* free-standing (100) slab of polar orthorhombic (Pca21) HfO2 with 6 cation layers, polar axis c, 1×2 cell, bare, doped with 2 Lu for Hf and 1 O vacancy per 51 Å² cell, dopants in the second cation layer: LDA on r2SCAN+rVV10 geometries (remark: not checked against measurements) Lu substitution energy, bixbyite-structure Lu2O3 consumed and monoclinic HfO2 produced 0.311 eV per Lu, doping-induced shift of the dopant-side vacuum level relative to the far-side vacuum level -0.38 eV